When ZrSnSe4 in Cmmm is calculated with PET-OMat-S (machine-learned potential), the volume is 28 Å³ per atom.
We ran DFT (r2SCAN) on ordered InP₀.₅As₀.₅ in #160 and found that its volume is 27 Å³ per atom.
When Lu4As3P in Pm-3m is calculated with PET-MAD-S 1.6 (machine-learned potential) (remark: without LO-TO splitting), the highest phonon wavenumber at q = 0 (without LO–TO splitting) is 247 1/cm.
We ran r²SCAN+D3(BJ) on a sheet of Al2TeSe (remark: doubtful) and found that its electron affinity (EA) is 3.6 eV.
When Zr₃Ge₃N₈ in #146 is calculated with revTPSS, the theoretical energy gap is 2.2 eV.
When InAl₂PAs₂ in #44 (ε_biax = -2.4% in the (010) plane) is calculated with GFN1-xTB (tight binding), the volume is 22 Å³ per atom.
We ran SevenNet-l3i5 (machine-learned potential) on TiC₂O₆ in #5 and found that its formation energy per atom is -1.6 eV/atom.
We ran LDA (VWN) on an atomically thin sheet of Fe₂PCl and found that its mean density of states in a window of roughly ±0.2 eV centred on E_F is 0.830 states/eV per atom, its spin polarization P close to the Fermi level is -21.12 % and its largest single-site spin moment (m_max) is 1.967 μB.
When ordered Hg₀.₅Zn₀.₅S₀.₅Se₀.₅ in #160 is calculated with PET-MAD-S 1.6 (machine-learned potential), the compression modulus is 57 GPa.
When C15 NbCr2 in Fd-3m (+3% biaxial strain in the (001) plane, other dimensions held) is calculated with DFT (PBE), the avg. NN distance r_NN is 2.625 Å, the shortest Cr nearest-neighbour distance is 2.491 Å and the d_max from Cr to its first coordination shell is 2.527 Å.
We ran PET-OMat-S (machine-learned potential) on AgCd in P4/mmm (remark: doubtful: it relaxed to a cell whose proportions differ from the given one's by over 8%) and found that its C44 is 31.81 GPa, its ν_H is 0.362, its longitudinal sound velocity v_l (polycrystalline) is 3.175 km/s, its transverse elastic wave velocity in the polycrystal is 1.475 km/s and its Debye temperature Θ_D from the average sound velocity is 183.9 K.
When IrPt₃Ge₂Si₂ in #6 (ε_biax = +1% in the (001) plane) is calculated with DFT (PBE), the volume is 16 Å³ per atom.
When CoCu₃ in #166 (ε_biax = -3% in the (112̄0) plane) is calculated with DFT (PBEsol), the lattice parameter c is 24.04 Å, the density is 9.658 g/cc, the avg. NN distance r_NN is 2.438 Å, the shortest Cu nearest-neighbour distance is 2.436 Å, the d_max from Cu to its first coordination shell is 2.561 Å and the strain perpendicular to the (112̄0) plane is 2.920 %.
When B₆N₅P in #187 is calculated with GFN1-xTB (tight binding), the compression modulus is 119 GPa.
When TaMo₂ReS₈ in #25 (+2% (010) biaxial strain, out-of-plane dimension fixed) is calculated with PBE+D3(BJ) (remark: doubtful), the m_e* is 1.08 mₑ.
We ran DFT (PBEsol) on NbMoSe₂S₂ in #156 (P3m1 site ordering, fraction of unlike pairs = 40%) and found that its mean density of states in a window of roughly ±0.4 eV centred on E_F is 0.378 states/eV per atom.
When W3SeO12 in P4mm (at 4 GPa) is calculated with DFT (PBEsol) (remark: doubtful), the mean density of states in a window of roughly ±0.4 eV centred on E_F is 0.092 states/eV per atom.
When ordered Ge₀.₇₅Si₁.₂₅C in #156 is calculated with DFT (PBE), the mean density of states in a window of roughly ±0.4 eV centred on E_F is 0.221 states/eV per atom.
When Ca₃TiCBi₂ in #187 is calculated with DFT (r2SCAN), the mean density of states in a window of roughly ±0.4 eV centred on E_F is 0.578 states/eV per atom.
When TePBr in P-6m2 is calculated with PBE+rVV10L, the theoretical energy gap is 0.0 eV.
We ran WC on Ta₂MoZn in #225 (remark: doubtful) and found that its DOS at the Fermi level is 0.187 states/eV per atom and its average Fermi velocity is 2.643 10⁵ m/s.
We ran PBE+D3(BJ) on YLuCl6 in C2 (+1% uniaxial strain along [100], other dimensions held) and found that its avg. NN distance r_NN is 2.603 Å, its shortest Cl nearest-neighbour distance is 2.596 Å and its d_max from Cl to its first coordination shell is 2.650 Å.
When ordered MgSn₀.₅Si₀.₅O₃ in #9 (keeping the Mg₂GeSiO₆ lattice) is calculated with HSE06@PBE, the theoretical energy gap is 4.2 eV.
We ran DFT (PBE) on LaNaO₂ in #166 (keeping the LaCuO₂ lattice) and found that its avg. NN distance r_NN is 2.074 Å and its average distance from the Na site to its 2 nearest neighbors is 1.967 Å.
When ordered In₀.₅Al₀.₅As₀.₂₅Sb₀.₇₅ in #44 (P = 0.5 GPa) is calculated with DFT (PBEsol), the mean density of states in a window of roughly ±0.2 eV centred on E_F is 0.474 states/eV per atom.
We ran DFT (PBE) on AgY₂Ge₂ in #127 and found that its mean density of states in a window of roughly ±0.2 eV centred on E_F is 0.512 states/eV per atom.
When Hf₂ZrNbS₈ in #115 is calculated with DFT (PBE), the formation energy per atom is -1.2 eV/atom.
When GeSiC in #44 (ε_biax = -2% in the (001) plane) is calculated with GFN1-xTB (tight binding), the mean density of states in a window of roughly ±0.2 eV centred on E_F is 0.099 states/eV per atom, the strain energy per atom is 8.523 meV/atom and the ⟨σ_∥⟩ (tension positive) is -4.339 GPa.
When rocksalt magnesium sulphide ([001]–[110] shear strain: +5.4%) is calculated with DFT (r2SCAN), the lowest zone-center optical phonon frequency (negative if imaginary) is 235.8 1/cm, the average high-frequency dielectric constant is 4.910 and the n_∞ (orientational average) is 2.216. Experiment gives unstrained MgS (Fm-3m) a refractive index of 2.268 (at 589 nm, 298 K). Experiment gives unstrained MgS (rock-salt, Fm-3m) an electronic permittivity of 5.11.
We ran PET-OMat-S+D3(BJ) (machine-learned potential) on RbNa₅S₆ in #38 (+3% (010) biaxial strain, out-of-plane dimension fixed) and found that its strain energy per atom is 7.220 meV/atom and its ⟨σ_∥⟩ (tension positive) is 1.469 GPa.
When Na6CTe in Pmmm is calculated with PBE+D3, the mean density of states in a window of roughly ±0.2 eV centred on E_F is 0.260 states/eV per atom.
When NaGaTe₂ in #140 is calculated with DFT (PBE) (remark: doubtful: the gap is so narrow that the bands may be crossed or inverted), the theoretical minimum vertical band gap is 0.225 eV.